First-principles data

## Rh₅IrSe₈ (100) (P2/m, no. 10)
r2SCAN results
γ_surf: 0.61 J/m^2

## AlSiS₃ (R3̄, no. 148)
r²SCAN+rVV10 results
mean atomic volume: 19.3 Å³ per atom